According to DFT-PBE, the (110) surface of gamma-TiCu in P4/nmm (6.6 Å film) has a surface energy of 1.8 J/m2.

At the DFT (LDA) level, the (001) surface of CoPdSi2 in P21 (4.6 Å film) shows a density of states within about 0.2 eV of the Fermi level of 0.511 states/eV per atom.

According to BLYP+D3, a Cd substitutional on Al (Cd_Al) (site 2 of 2) in ordered In0.5Al0.5N in P3m1 (on 1 of 8 sublattice sites) (remark: doubtful) has a net spin moment of the cell of 0.000 μB and a largest spin moment on one atom of 0.000 μB.

According to hybrid DFT (HSE06), Sn2Pb3Ge3Te2Se6 in Cm (remark: doubtful: it includes the strain energy of another functional's geometry) has an energy of mixing from SnGe3TeSe3 and SnPb3TeSe3 in the Pm structure of -24.98 meV/atom.

According to DFT-PBEsol, ordered Sn0.375Si0.125Ge0.5 in P3m1 has a density of states within about 0.4 eV of the Fermi level of 0.171 states/eV per atom.

According to revPBE, a (010) slab of WSiGe in Pmmn (slab thickness = 4.0 Å) has a density of states within about 0.2 eV of the Fermi level of 1.104 states/eV per atom.

At the DFT-PBEsol level, the (100) surface of RuCuAl4 in I422 (5.9 Å film) shows a density of states within about 0.2 eV of the Fermi level of 0.716 states/eV per atom.

At the PBE+D3(BJ) level, neutral S on the W site (S_W) in NbWS2Se2 in P3m1 (calculated in a cell of 24 atoms) shows a mean outward shift of the defect site's first shell of neighbours of 0.087 Å and a largest shift of a host atom of 0.177 Å.

At the DFT-PBEsol level, a (010) slab of ordered In0.5Ga0.25Al0.25As in Cm (slab thickness = 8.3 Å) shows an electron affinity of 4.0 eV.

When TiO2 (phase not stated) is measured, the ionisation energy is 7.3 eV. At the SCAN level, a (100) slab of TiO2(B) in C2/m (slab thickness = 11.7 Å) shows an ionization potential of 7.9 eV.

According to DFT (LDA), TaWC2 in P-6m2 has a volume of 11 Å³/atom.

At the MACE-MPA-0 (machine-learned potential) level, neutral Zn on the Mg site (Zn_Mg) in ordered Mg0.5Zn0.5O in R-3m (biaxial ε∥ = +2.4% in (0001) ({111} in cubic indices), 28 atoms/cell, μi from the pure elements) shows a formation energy of 2.8 eV.

According to PBE0@PBE, ordered Mg0.5Zn0.5Se in P3m1 has a theoretical smallest direct gap of 3.405 eV.

At the DFT-PBEsol level, neutral Al on the Ti site (Al_Ti) in ordered TiW0.5Mo0.5Al6 in I4/mmm (calculated in a cell of 32 atoms) shows a mean outward shift of the defect site's first shell of neighbours of 0.028 Å and a largest shift of a host atom of 0.036 Å.

At the SevenNet-l3i5 (machine-learned potential) level, YFe2Si2 in I4/mmm shows a formation energy of -0.7 eV/atom.

According to DFT-PBEsol, a freestanding sheet of GeCrTe3 has a largest spin moment on one atom of 3.356 μB.

At the PBE+D3(BJ) level, ordered Ga0.5Al0.5InO3 in Cm shows a theoretical band gap of 1.4 eV.

At the DFT (r2SCAN) level, a neutral vacant N site (Va_N) (next to 6 Nb) in ZrNb3C2N2 in P3m1 (32-atom cell, μi = μi(pure element)) shows a formation energy of 2.3 eV.

At the DFT (r2SCAN) level, a (10-10) slab of CsTaTe3 in P6_3/mmc (slab thickness = 13.8 Å) shows a work function of 3.8 eV.

When Bi2Te3 (R-3m) is measured, the electron affinity is 5.2 eV. At the PBE+D3 level, a sheet of Bi2Te3 in R-3m (2 layers) shows an electron affinity of 4.4 eV.

At the DFT-PBE level, a (11-20) slab of CdSnMoO6 in P312 (slab thickness = 5.3 Å) shows an ionization potential of 7.5 eV.

According to optB88-vdW, TaNbW2S8 in P1 has a formation energy of -1.2 eV/atom.

At the DFT-PBEsol level, a S substitutional on As (S_As) (next to 3 Al and 1 Ga) in GaAlNAs in Pm (with 25% sulfur) shows a density of states within about 0.4 eV of the Fermi level of 0.142 states/eV per atom.

At the DFT (LDA) level, Mg4Ir10CoNiB4 in P4/m (remark: doubtful: it includes the strain energy of another functional's geometry) shows a formation energy of -0.4 eV/atom.

At the DFT (LDA) level, a sheet of VHfS4 in P2/m (2 layers) shows a density of states within about 0.2 eV of the Fermi level of 0.591 states/eV per atom, a spin polarisation near the Fermi level of 23.15 % and a largest spin moment on one atom of 0.323 μB.

At the HSE06@PBE level, Ga2AlAs3 in Cm shows a theoretical band gap of 1.5 eV.

According to hybrid DFT (HSE06), MgScAlO4 in R3m has a theoretical widest gap near the Fermi level of 5.905 eV and a theoretical gap between filled and empty levels of 5.905 eV.

According to DFT (r2SCAN), neutral Sn on the Si site (Sn_Si) (next to 2 Ge and 2 Si) in ordered Si0.5Ge0.375Sn0.125 in P1 (calculated in a cell of 32 atoms) has a mean outward shift of the defect site's first shell of neighbours of 0.176 Å and a largest shift of a host atom of 0.179 Å.

According to DFT-PBE, a (010) slab of ordered Mg0.25Zn0.75O in Cm (slab thickness = 4.9 Å) has a surface energy of 1.0 J/m2.

At the DFT-PBEsol level, the (11-20) surface of HfSiC2 in P3m1 (10.0 Å film) (remark: doubtful: it includes the strain energy of another functional's geometry) shows a surface energy of 1.4 J/m2.

According to DFT-PBE, a (11-20) slab of In2CO in P3m1 (slab thickness = 3.7 Å) has an ionization potential of 5.1 eV.

At the DFT-PBE level, a (10-10) slab of 1T-RhTe2 (slab thickness = 13.5 Å) (remark: doubtful) shows a density of states within about 0.2 eV of the Fermi level of 0.559 states/eV per atom.